Relaxed structures from a DFT study of these cases:
- an O vacancy with added H and F near the interface of SiO2 on Si(001) (model 2)
- an O vacancy near the interface of SiO2 on Si(001) (model 2)

They can include metastable forms and reference structures, such as a clean host or a free molecule. Learned potentials proposed many of the starting structures, and made any amorphous part.

A periodic cell (FH7O83Si167), relaxed in r2SCAN:
258
Lattice="12.1738 0 0 0 12.1738 0 0.0833 -0.0539 29.9199" pbc="T T T"
H 12.125 8.184 0.056
Si 9.07 6.953 0.202
Si 7.03 10.749 0.54
Si 4.107 5.245 0.666
O 7.852 7.935 0.656
Si 0.933 0.411 0.82
O 8.605 5.576 0.916
H 3.525 1.234 1.108
Si 10.059 3.012 1.085
O 3.851 6.796 1.052
Si 11.164 7.759 1.089
O 2.042 11.423 1.14
Si 4.91 1.76 1.217
Si 0.022 4.1 1.223
Si 10.908 11.647 1.259
Si 7.314 8.841 1.936
O 2.979 9.1 1.88
Si 6.143 0.054 2.211
Si 8.731 4.595 2.224
Si 1.13 2.337 2.299
Si 4.734 3.759 2.369
Si 3.533 7.65 2.409
Si 9.915 1.154 2.477
Si 12.05 6.072 2.463
Si 10.989 9.658 2.463
Si 2.508 10.564 2.452
Si 6.736 4.278 3.53
Si 5.581 8.002 3.499
Si 7.924 0.666 3.632
Si 9.026 9.191 3.618
Si 4.347 11.497 3.612
Si 2.953 3.007 3.679
Si 1.79 6.68 3.704
Si 10.266 5.464 3.817
Si 0.63 10.226 3.826
Si 11.639 1.816 3.872
Si 6.125 6.131 4.893
Si 3.671 1.165 4.973
Si 7.302 2.483 4.986
Si 2.385 4.842 5.048
Si 9.632 7.354 5.043
Si 4.931 9.715 5.012
Si 8.484 10.998 5.014
Si 0.038 12.11 5.126
Si 10.965 3.66 5.153
Si 1.213 8.434 5.167
Si 5.48 1.833 6.345
Si 4.284 5.485 6.303
Si 1.884 0.568 6.413
Si 9.106 3.038 6.421
Si 7.85 6.71 6.404
Si 11.492 7.894 6.433
Si 3.093 9.1 6.401
Si 6.695 10.363 6.4
Si 10.325 11.545 6.403
Si 0.609 4.275 6.482
Si 6.085 0.015 7.735
Si 4.873 3.664 7.708
Si 3.671 7.277 7.74
Si 9.727 1.2 7.762
Si 1.241 2.403 7.767
Si 8.495 4.877 7.76
Si 12.134 6.093 7.815
Si 7.275 8.54 7.768
Si 10.927 9.736 7.783
Si 2.469 10.927 7.771
Si 7.907 0.588 9.111
Si 11.575 1.785 9.117
Si 3.058 3.047 9.109
Si 6.681 4.248 9.115
Si 1.825 6.721 9.117
Si 5.456 7.925 9.123
Si 9.1 9.134 9.134
Si 0.608 10.343 9.117
Si 4.276 11.585 9.114
Si 10.311 5.466 9.152
Si 3.654 1.218 10.491
Si 7.266 2.39 10.465
Si 10.934 3.604 10.463
Si 2.43 4.88 10.453
Si 6.091 6.1 10.455
Si 9.718 7.323 10.488
Si 1.214 8.541 10.501
Si 4.856 9.768 10.476
Si 8.523 10.964 10.506
Si 12.184 12.146 10.517
Si 9.101 2.954 11.801
Si 0.59 4.26 11.79
Si 4.273 5.484 11.8
Si 7.895 6.728 11.834
Si 6.671 10.389 11.831
Si 1.847 0.591 11.876
Si 5.46 1.806 11.879
Si 11.535 7.947 11.853
Si 3.035 9.196 11.854
Si 10.36 11.532 11.899
Si 8.474 4.813 13.065
Si 12.104 6.078 13.133
Si 3.686 7.336 13.112
Si 9.714 1.175 13.247
Si 1.234 2.461 13.156
Si 4.869 3.674 13.193
Si 7.32 8.606 13.181
Si 10.984 9.73 13.328
Si 2.429 10.961 13.328
Si 6.019 12.14 13.272
Si 10.241 5.38 14.441
Si 1.822 6.705 14.351
Si 11.593 1.873 14.508
Si 3.047 3.078 14.535
Si 6.731 4.255 14.521
Si 5.503 7.955 14.492
Si 7.854 0.533 14.611
Si 9.094 9.169 14.652
Si 0.625 10.364 14.757
Si 4.247 11.515 14.755
Si 2.436 4.991 15.767
Si 6.323 6.188 15.793
Si 9.334 7.08 15.751
Si 7.396 2.453 15.881
Si 11.021 3.697 15.889
Si 1.271 8.348 15.916
Si 12.158 0.166 16.005
Si 3.641 1.302 15.963
Si 4.86 9.567 16.102
Si 8.486 10.974 16.136
O 7.84 6.65 16.418
Si 11.387 7.649 16.907
Si 4.211 6.015 17.018
F 10.983 9.261 17.046
Si 0.457 4.92 17.125
Si 10.113 0.237 17.239
Si 5.541 1.982 17.205
Si 9.372 2.596 17.206
Si 1.732 1.076 17.328
Si 3.252 8.206 17.297
Si 6.75 9.944 17.526
O 5.24 3.292 18.122
O 6.022 0.831 18.246
H 2.088 0.048 18.339
Si 1.332 3.206 18.448
O 9.136 3.331 18.686
Si 4.219 4.405 18.702
O 11.259 7.592 18.722
O 2.999 8.519 18.903
O 2.793 3.7 19.024
Si 6.023 11.587 19.004
H 11.566 6.724 19.051
O 10.012 10.031 19.219
Si 7.208 8.378 19.355
Si 10.528 11.571 19.376
O 6.204 7.094 19.484
O 8.762 7.804 19.525
O 4.538 11.345 19.621
Si 10.18 8.534 19.694
O 0.41 2.924 19.767
O 12.091 11.608 19.852
O 4.839 4.908 20.114
O 7.075 11.655 20.243
Si 8.897 3.167 20.279
Si 2.951 8.324 20.51
O 9.66 -0.006 20.613
O 7.9 1.93 20.551
H 6.96 9.187 20.57
Si 5.353 6.332 20.659
O 2.344 -0.001 20.826
O 1.435 7.924 20.942
Si 8.142 0.403 21.02
O 10.297 2.862 21.025
O 8.233 4.474 20.98
O 4.052 7.241 21.017
Si 3.677 11.256 20.981
O 10.96 8.559 21.078
Si 11.891 2.711 21.196
O 3.267 9.72 21.237
Si 0.765 12.056 21.169
O 0.164 1.261 21.748
O 11.788 6.307 21.79
Si 0.067 7.859 21.799
O 6.308 5.986 21.93
O 4.583 11.717 22.229
O 0.161 3.786 22.309
Si 7.334 4.777 22.308
O 0.654 10.919 22.294
H 7.982 0.244 22.468
O 6.578 3.409 22.757
Si 12.041 5.219 22.957
O 0.151 8.587 23.244
O 8.25 5.218 23.578
Si 12.236 10.182 23.585
O 1.167 5.758 23.727
Si 4.607 0.005 23.772
O 4.96 1.574 23.766
O 10.719 10.712 23.793
O 10.82 5.274 23.993
Si 6.117 2.631 24.103
O 3.148 11.903 24.417
Si 9.429 4.775 24.605
O 5.719 11.397 24.631
O 9.551 3.162 24.718
O 7.339 1.83 24.82
O 8.213 10.627 24.77
O 6.323 8.875 24.95
O 0.972 10.492 24.891
O 3.251 5.195 25.023
O 5.614 6.347 24.956
Si 9.733 11.08 25.027
O 5.513 3.734 25.107
O 9.678 0.524 25.221
Si 1.669 5.386 25.203
Si 8.842 1.899 25.434
Si 6.733 10.385 25.351
Si 4.759 5.088 25.51
Si 2.401 10.974 25.501
O 0.982 3.964 25.614
Si 6.055 7.596 25.882
O 3.325 9.702 25.883
O 9.214 5.45 26.065
O 1.296 6.611 26.2
O 10.313 10.17 26.228
O 2.922 2.454 26.575
O 7.393 7.242 26.714
O 0.46 1.543 26.815
Si 1.383 2.9 26.778
O 4.867 7.903 26.935
O 2.167 11.752 26.894
O 8.775 2.22 27.014
O 6.68 10.532 26.982
O 4.744 5.164 27.126
H 3.63 2.649 27.199
Si 8.291 6.02 27.27
Si 3.741 8.993 27.289
O 12.025 8.493 27.492
Si 1.102 7.425 27.592
Si 11.136 9.865 27.576
Si 0.912 0.223 27.676
O 7.318 4.811 27.763
O 2.434 8.294 27.931
O 12.019 11.198 27.852
O 5.442 2.918 28.082
O 1.131 3.686 28.151
Si 5.784 4.51 28.16
O 5.511 0.293 28.259
O 4.424 10.053 28.319
Si 5.84 10.866 28.359
O 9.29 0.146 28.488
Si 8.882 1.714 28.531
O 9.165 6.593 28.512
O 0.928 6.274 28.735
O 10.011 9.78 28.764
Si 5.869 1.672 29.042
O 1.274 0.744 29.169
O 7.464 1.814 29.294
Si 1.314 4.782 29.304
O 9.883 2.647 29.392
O 5.501 5.128 29.618
Si 9.396 11.091 29.583
O 2.89 4.71 29.74

A periodic cell (FH7O83Si167), relaxed in r2SCAN:
258
Lattice="12.1738 0 0 0 12.1738 0 0.0833 -0.0539 29.9199" pbc="T T T"
H 12.124 8.192 0.052
Si 9.069 6.964 0.2
Si 7.024 10.758 0.531
Si 4.105 5.257 0.663
O 7.85 7.945 0.656
Si 0.93 0.418 0.812
O 8.603 5.587 0.913
H 3.522 1.244 1.107
Si 10.055 3.02 1.08
O 3.852 6.807 1.052
Si 11.162 7.769 1.086
O 2.039 11.433 1.14
Si 4.908 1.771 1.213
Si 0.018 4.11 1.217
Si 10.904 11.654 1.253
Si 7.31 8.854 1.931
O 2.977 9.111 1.88
Si 6.14 0.063 2.205
Si 8.727 4.605 2.22
Si 1.126 2.346 2.291
Si 4.73 3.769 2.366
Si 3.532 7.661 2.408
Si 9.911 1.163 2.471
Si 12.047 6.082 2.459
Si 10.987 9.667 2.46
Si 2.506 10.575 2.452
Si 6.732 4.289 3.526
Si 5.58 8.014 3.498
Si 7.92 0.676 3.627
Si 9.023 9.203 3.614
Si 4.345 11.509 3.609
Si 2.948 3.017 3.673
Si 1.787 6.69 3.699
Si 10.262 5.475 3.812
Si 0.627 10.236 3.824
Si 11.635 1.827 3.865
Si 6.121 6.142 4.89
Si 3.667 1.176 4.968
Si 7.298 2.494 4.982
Si 2.382 4.852 5.043
Si 9.628 7.365 5.037
Si 4.929 9.727 5.01
Si 8.48 11.009 5.011
Si 10.96 3.671 5.148
Si 0.034 12.122 5.12
Si 1.211 8.444 5.163
Si 5.475 1.846 6.342
Si 4.281 5.495 6.299
Si 1.878 0.582 6.407
Si 9.1 3.052 6.417
Si 7.846 6.722 6.399
Si 11.489 7.905 6.427
Si 3.091 9.11 6.397
Si 6.693 10.377 6.4
Si 10.322 11.558 6.397
Si 0.604 4.288 6.475
Si 6.083 0.03 7.734
Si 4.869 3.675 7.707
Si 3.668 7.287 7.737
Si 9.726 1.213 7.755
Si 1.236 2.418 7.761
Si 8.489 4.89 7.758
Si 12.13 6.105 7.81
Si 7.271 8.55 7.765
Si 10.924 9.747 7.775
Si 2.464 10.94 7.761
Si 7.909 0.606 9.107
Si 11.572 1.801 9.111
Si 3.051 3.062 9.105
Si 6.675 4.263 9.116
Si 10.307 5.479 9.149
Si 1.82 6.733 9.113
Si 5.453 7.933 9.121
Si 9.098 9.144 9.126
Si 0.606 10.354 9.108
Si 4.267 11.598 9.105
Si 12.185 -0.014 10.503
Si 3.65 1.231 10.482
Si 7.279 2.41 10.465
Si 10.932 3.62 10.463
Si 2.425 4.895 10.453
Si 6.083 6.111 10.465
Si 9.713 7.335 10.484
Si 1.208 8.553 10.496
Si 4.843 9.779 10.463
Si 8.52 10.975 10.493
Si 9.107 2.983 11.816
Si 0.587 4.275 11.791
Si 4.259 5.5 11.811
Si 7.894 6.74 11.836
Si 11.53 7.96 11.848
Si 6.66 10.402 11.806
Si 1.845 0.599 11.869
Si 5.467 1.815 11.858
Si 3.028 9.205 11.851
Si 10.361 11.544 11.878
Si 1.238 2.471 13.148
Si 8.493 4.847 13.098
Si 12.098 6.093 13.136
Si 3.66 7.352 13.131
Si 6.018 -0.024 13.248
Si 9.717 1.179 13.233
Si 4.891 3.676 13.175
Si 7.292 8.622 13.159
Si 10.973 9.748 13.311
Si 2.428 10.97 13.325
Si 1.788 6.727 14.382
Si 11.597 1.871 14.496
Si 3.078 3.051 14.508
Si 6.731 4.284 14.526
Si 10.254 5.456 14.488
Si 5.487 7.973 14.492
Si 7.849 0.55 14.583
Si 9.055 9.222 14.608
Si 0.616 10.37 14.745
Si 4.26 11.514 14.741
Si 2.539 4.987 15.706
Si 7.403 2.465 15.849
Si 6.32 6.22 15.8
Si 9.319 7.179 15.773
Si 10.968 3.682 15.86
Si 12.145 0.166 16.006
Si 3.667 1.289 15.964
Si 1.213 8.354 15.965
Si 4.855 9.578 16.111
Si 8.453 11.009 16.123
O 7.828 6.706 16.413
F 10.928 9.626 16.89
Si 0.665 4.477 17.031
Si 4.221 6.026 17.046
Si 11.224 8.022 16.981
Si 10.092 0.252 17.249
Si 5.576 1.99 17.195
Si 9.349 2.593 17.211
Si 1.805 0.859 17.35
Si 3.233 8.221 17.31
Si 6.745 9.955 17.537
H 0.278 5.679 17.832
O 5.341 3.336 18.082
O 6.037 0.849 18.249
H 2.182 11.866 18.189
Si 1.488 2.921 18.527
O 11.202 7.781 18.597
O 9.101 3.352 18.669
Si 4.273 4.377 18.71
O 3.014 8.527 18.914
O 2.915 3.546 19.04
Si 6.021 11.605 19.012
O 9.914 10.062 19.25
Si 7.214 8.385 19.375
Si 10.48 11.571 19.396
O 6.193 7.105 19.48
O 8.745 7.812 19.553
Si 10.196 8.527 19.632
O 4.526 11.379 19.612
O 0.503 2.858 19.816
O 12.055 11.616 19.845
O 4.859 4.909 20.121
Si 8.901 3.188 20.271
O 7.061 11.683 20.258
Si 2.95 8.325 20.523
O 9.647 0.037 20.636
O 7.895 1.96 20.556
H 6.917 9.209 20.569
Si 5.361 6.343 20.664
O 2.312 -0.002 20.794
Si 8.126 0.435 21.035
O 10.325 2.869 20.961
O 8.254 4.488 20.995
O 4.055 7.241 21.026
O 1.447 7.919 20.955
O 10.963 8.572 21.038
Si 3.658 11.272 20.968
Si 11.902 2.69 21.215
O 3.278 9.73 21.232
Si 0.737 12.039 21.167
O 0.133 1.232 21.781
O 11.777 6.296 21.791
Si 12.217 7.848 21.756
O 6.319 5.998 21.933
O 4.554 11.755 22.214
O 0.149 3.772 22.325
Si 7.346 4.791 22.316
O 0.656 10.893 22.279
H 7.953 0.283 22.482
O 6.583 3.424 22.764
Si 12.041 5.221 22.955
O 0.125 8.565 23.219
O 8.257 5.231 23.589
Si 12.227 10.153 23.566
O 1.179 5.743 23.718
Si 4.595 0.019 23.763
O 4.957 1.587 23.771
O 10.719 10.71 23.786
O 10.833 5.274 24.01
Si 6.12 2.64 24.105
O 3.139 11.909 24.412
Si 9.438 4.781 24.611
O 5.711 11.398 24.604
O 9.55 3.165 24.715
O 7.339 1.831 24.819
O 8.209 10.639 24.761
O 6.325 8.881 24.944
O 0.971 10.468 24.87
O 3.254 5.194 25.031
O 5.614 6.354 24.953
Si 9.733 11.083 25.016
O 5.52 3.741 25.115
O 9.681 0.527 25.215
Si 1.67 5.384 25.198
Si 6.728 10.396 25.335
Si 8.843 1.901 25.429
Si 4.764 5.096 25.512
Si 2.391 10.966 25.484
O 0.986 3.964 25.619
Si 6.058 7.604 25.877
O 3.328 9.703 25.869
O 9.221 5.449 26.074
O 1.293 6.613 26.19
O 10.305 10.173 26.222
O 2.919 2.434 26.591
O 7.396 7.246 26.709
O 0.456 1.545 26.813
Si 1.383 2.898 26.781
O 4.873 7.912 26.933
O 2.151 11.738 26.88
O 8.775 2.223 27.009
O 6.669 10.55 26.967
O 4.75 5.177 27.128
H 3.634 2.671 27.191
Si 8.295 6.028 27.27
Si 3.74 8.998 27.278
O 12.022 8.497 27.486
Si 1.099 7.429 27.579
Si 11.129 9.867 27.568
Si 0.906 0.22 27.667
O 7.323 4.821 27.771
O 2.432 8.297 27.918
O 12.007 11.202 27.851
O 5.443 2.93 28.082
O 1.133 3.684 28.155
Si 5.788 4.521 28.162
O 5.501 0.304 28.256
O 4.417 10.062 28.309
Si 5.832 10.877 28.346
O 9.289 0.151 28.485
Si 8.88 1.719 28.525
O 9.166 6.607 28.512
O 0.924 6.28 28.726
O 10.005 9.782 28.759
Si 5.866 1.681 29.038
O 1.275 0.741 29.16
O 7.462 1.816 29.29
Si 1.312 4.79 29.298
O 9.878 2.653 29.388
O 5.501 5.137 29.62
Si 9.393 11.094 29.576
O 2.887 4.723 29.739

A periodic cell (FH7O83Si167, charge -1, net moment 1 μB), relaxed in r2SCAN:
258
Lattice="12.1738 0 0 0 12.1738 0 0.0833 -0.0539 29.9199" pbc="T T T"
H 12.111 8.18 0.053
Si 9.063 6.951 0.207
Si 7.03 10.746 0.54
Si 4.104 5.239 0.661
O 7.842 7.93 0.659
Si 0.929 0.408 0.817
O 8.6 5.57 0.915
O 3.847 6.79 1.047
H 3.523 1.229 1.094
Si 10.057 3.007 1.086
Si 11.156 7.755 1.091
O 2.037 11.418 1.133
Si 4.908 1.756 1.209
Si 0.019 4.097 1.221
Si 10.905 11.642 1.257
Si 7.307 8.838 1.939
O 2.973 9.092 1.87
Si 6.138 0.049 2.207
Si 8.727 4.589 2.224
Si 1.126 2.332 2.296
Si 4.73 3.752 2.363
Si 3.528 7.644 2.405
Si 2.503 10.557 2.445
Si 9.909 1.149 2.473
Si 12.045 6.067 2.463
Si 10.982 9.654 2.463
Si 6.731 4.27 3.527
Si 5.575 7.995 3.498
Si 7.919 0.659 3.63
Si 9.02 9.185 3.619
Si 4.341 11.489 3.605
Si 2.949 3.002 3.674
Si 1.786 6.674 3.7
Si 10.261 5.458 3.817
Si 0.627 10.22 3.822
Si 11.633 1.812 3.868
Si 6.118 6.122 4.89
Si 3.663 1.156 4.965
Si 7.296 2.475 4.984
Si 2.381 4.834 5.045
Si 9.625 7.347 5.044
Si 4.924 9.709 5.009
Si 8.476 10.991 5.014
Si 0.032 12.105 5.12
Si 10.959 3.654 5.153
Si 1.208 8.427 5.163
Si 5.471 1.82 6.338
Si 4.28 5.474 6.302
Si 1.876 0.565 6.406
Si 9.099 3.032 6.42
Si 7.841 6.7 6.403
Si 11.488 7.885 6.431
Si 3.088 9.091 6.397
Si 6.687 10.356 6.4
Si 10.321 11.538 6.398
Si 0.606 4.268 6.48
Si 6.077 0.008 7.734
Si 4.864 3.645 7.703
Si 3.666 7.267 7.737
Si 9.726 1.192 7.756
Si 1.237 2.397 7.768
Si 8.485 4.868 7.762
Si 12.13 6.084 7.813
Si 7.261 8.529 7.766
Si 10.921 9.727 7.777
Si 2.458 10.922 7.759
Si 7.907 0.581 9.102
Si 11.571 1.778 9.115
Si 3.055 3.033 9.115
Si 6.667 4.228 9.11
Si 1.822 6.711 9.116
Si 5.443 7.916 9.128
Si 9.091 9.12 9.122
Si 0.604 10.336 9.109
Si 4.258 11.579 9.106
Si 10.307 5.455 9.15
Si 6.066 6.074 10.448
Si 3.655 1.203 10.5
Si 7.281 2.38 10.465
Si 10.93 3.595 10.467
Si 2.427 4.87 10.456
Si 9.71 7.311 10.48
Si 1.21 8.534 10.494
Si 4.827 9.767 10.473
Si 8.512 10.949 10.486
Si 12.18 12.137 10.511
Si 9.11 2.94 11.822
Si 0.589 4.248 11.791
Si 4.256 5.477 11.82
Si 7.879 6.688 11.804
Si 11.532 7.945 11.839
Si 6.652 10.387 11.803
Si 1.841 0.575 11.882
Si 5.486 1.772 11.872
Si 3.012 9.194 11.87
Si 10.349 11.512 11.872
Si 8.489 4.81 13.085
Si 12.101 6.077 13.117
Si 3.646 7.334 13.143
Si 7.263 8.565 13.097
Si 9.7 1.129 13.243
Si 1.234 2.448 13.16
Si 4.903 3.645 13.168
Si 10.937 9.712 13.306
Si 6.069 12.126 13.289
Si 2.398 10.954 13.364
Si 1.758 6.745 14.391
Si 11.586 1.826 14.489
Si 3.082 3.046 14.502
Si 6.739 4.243 14.528
Si 10.262 5.429 14.455
Si 5.487 7.961 14.484
Si 8.996 9.147 14.538
Si 7.921 0.431 14.676
Si 4.269 11.508 14.739
Si 0.542 10.384 14.781
Si 2.53 4.988 15.692
Si 9.327 7.156 15.741
Si 7.447 2.425 15.846
Si 10.987 3.659 15.81
Si 6.326 6.198 15.781
Si 3.686 1.29 15.962
Si 1.123 8.38 15.97
Si 12.128 0.19 16.074
Si 4.883 9.583 16.11
Si 8.717 10.841 16.255
O 7.837 6.665 16.389
F 10.054 9.909 16.854
Si 0.694 4.37 16.977
Si 4.21 6.042 17.019
Si 11.333 7.457 17.04
Si 5.602 1.998 17.179
Si 9.371 2.688 17.223
H 11.889 6.026 17.314
Si 3.206 8.239 17.276
Si 10.098 0.404 17.35
Si 1.845 0.828 17.364
Si 6.799 9.974 17.532
O 5.366 3.37 18.032
H 2.226 11.793 18.15
O 6.011 0.876 18.275
Si 1.527 2.895 18.518
O 11.269 8.087 18.546
O 9.132 3.515 18.655
Si 4.29 4.393 18.676
O 3.016 8.541 18.889
O 2.949 3.541 19.02
Si 6.065 11.622 19.014
Si 7.245 8.423 19.363
O 9.863 10.231 19.396
O 6.255 7.117 19.495
O 8.801 7.895 19.482
Si 10.492 11.716 19.483
Si 10.214 8.685 19.597
O 4.581 11.362 19.642
O 0.551 2.858 19.819
O 12.078 11.681 19.908
O 4.887 4.925 20.087
Si 8.938 3.281 20.245
O 7.116 11.749 20.254
O 7.917 2.054 20.483
Si 2.955 8.333 20.493
Si 5.382 6.356 20.644
H 6.968 9.218 20.585
O 2.36 0.034 20.822
O 9.686 0.182 20.75
O 10.36 2.939 20.937
O 1.457 7.911 20.936
Si 8.133 0.549 21.036
O 8.291 4.552 21.025
O 4.072 7.257 20.992
O 10.982 8.63 21.014
Si 3.685 11.27 20.974
Si 11.934 2.733 21.207
O 3.261 9.736 21.219
Si 0.783 12.101 21.206
Si 12.219 7.888 21.725
O 0.177 1.295 21.823
O 11.757 6.343 21.793
O 6.3 5.997 21.945
O 4.577 11.713 22.243
O 0.175 3.828 22.31
Si 7.347 4.81 22.324
O 0.708 10.965 22.332
H 7.885 0.456 22.479
O 6.604 3.421 22.754
Si 12.033 5.264 22.945
O 0.151 8.602 23.192
O 8.23 5.241 23.624
Si 0.077 10.178 23.571
O 1.159 5.785 23.733
Si 4.609 0.013 23.777
O 4.97 1.582 23.762
O 10.736 10.722 23.792
O 10.818 5.285 23.997
Si 6.128 2.642 24.093
O 3.152 11.915 24.435
Si 9.434 4.785 24.613
O 5.721 11.41 24.644
O 9.554 3.169 24.716
O 7.339 1.843 24.832
O 8.219 10.634 24.765
O 0.978 10.465 24.899
O 3.245 5.191 25.023
O 5.599 6.361 24.951
O 6.326 8.883 24.951
Si 9.742 11.085 25.015
O 5.513 3.745 25.093
O 9.681 0.529 25.218
Si 1.662 5.392 25.197
Si 6.74 10.393 25.348
Si 8.847 1.906 25.43
Si 4.755 5.095 25.5
Si 2.4 10.968 25.5
O 0.979 3.968 25.613
Si 6.057 7.602 25.878
O 3.337 9.704 25.885
O 9.235 5.443 26.086
O 1.301 6.61 26.209
O 10.311 10.174 26.224
O 2.914 2.443 26.589
O 7.398 7.235 26.702
O 0.458 1.544 26.813
Si 1.377 2.903 26.775
O 4.879 7.909 26.944
O 2.161 11.742 26.898
O 8.787 2.224 27.013
O 6.691 10.531 26.982
O 4.745 5.165 27.117
H 3.63 2.678 27.189
Si 8.295 6.019 27.27
Si 3.748 8.996 27.291
O 12.03 8.498 27.495
Si 1.106 7.429 27.595
Si 11.134 9.868 27.569
Si 0.909 0.223 27.673
O 7.319 4.812 27.764
O 2.44 8.297 27.933
O 12.01 11.204 27.853
O 5.441 2.919 28.075
O 1.119 3.69 28.148
Si 5.783 4.511 28.153
O 5.519 0.294 28.253
O 4.43 10.057 28.322
Si 5.848 10.867 28.356
O 9.284 0.145 28.489
Si 8.884 1.716 28.527
O 9.159 6.598 28.517
O 0.93 6.28 28.742
O 10.008 9.779 28.758
Si 5.871 1.674 29.035
O 1.27 0.746 29.167
O 7.465 1.823 29.288
Si 1.309 4.782 29.302
O 9.885 2.644 29.391
O 5.496 5.125 29.611
Si 9.395 11.088 29.58
O 2.887 4.704 29.734
